Al2Cu in No. 140, free-standing (101) slab, 0.75 nm thick,, 12 atomic layers, both faces Al-terminated and cut 0.34 Å above the next Cu layer, with 4.3 H atoms/nm² adsorbed in an ordered layer on the top face, 300 K, current along [1-1-1], by projection on atomic spheres; r2SCAN meta-GGA; share of the ballistic conductance (layer 6 from the top, Al): 5.7 %; share of the ballistic conductance (layer 7 from the top, Al): 5.5 %; share of the ballistic conductance (layer 8 from the top, Cu): 15.1 %; share of the ballistic conductance (layer 9 from the top, Al): 5.4 %; share of the ballistic conductance (layer 10 from the top, Al): 5.7 %; share of the ballistic conductance (layer 11 from the top, Cu): 15.7 %
Mo in No. 229, free-standing (110) slab, 4.01 nm thick,, 18 atomic layers, 300 K, current along [1-1-1], by projection on atomic spheres; r2SCAN meta-GGA; share of the ballistic conductance (layer 1 from the top): 8.8 %; share of the ballistic conductance (layer 2 from the top): 4.8 %; share of the ballistic conductance (layer 3 from the top): 5.1 %; share of the ballistic conductance (layer 4 from the top): 5.2 %; share of the ballistic conductance (layer 5 from the top): 5.1 %; share of the ballistic conductance (layer 6 from the top): 5.2 %